Simulation summary

trigonal GaIn2PAs2 in No. 156, (11-20) facet, 8.4 Å film / PBE / VBM depth below vacuum: 5.06 eV
α-quartz SiO2 in P3221, (0001) surface, 9.1 Å film / HSE06@PBE / VBM depth below vacuum: 9.73 eV [experiment: SiO2 (amorphous): ionisation energy 9.4 eV]
beta-Si3N4, (0001) facet, 7.3 Å film / PBEsol / VBM depth below vacuum: 5.81 eV
orthorhombic AlAuSe2 in No. 31, two-dimensional structure, 2 layers / PBE+D3 / VBM depth below vacuum: 4.86 eV